Simulation summary

Magnéli phase V5O9 [P-1] by r2SCAN+U (on a learned potential's structures, which DFT didn't relax again where its forces were small, with any size correction from that potential's own relaxations) => 3D O vacancy migration barrier 1.30 eV
Ti<sub>4</sub>Tl<sub>2</sub>O<sub>9</sub> [C2/m] by r2SCAN+rVV10 (on a learned potential's structures, which DFT didn't relax again where its forces were small, with any size correction from that potential's own relaxations) => 3D O vacancy migration barrier 3.26 eV
geikielite (TiMgO<sub>3</sub>) by r2SCAN+U (on a learned potential's structures, which DFT didn't relax again where its forces were small, with any size correction from that potential's own relaxations) => 3D O vacancy migration barrier 1.47 eV